DFT results

HfWCSi [R3m], biaxially strained by -1.6% in the (0001) plane by DFT (PBEsol) → mean density of states in a window of roughly ±0.2 eV centred on E_F 0.541 states/eV per atom, avg. Fermi velocity v_F 4.056 10⁵ m/s, strain-induced change in total energy 5.516 meV per atom, average of the two in-plane principal stresses (tension taken as positive) -3.597 GPa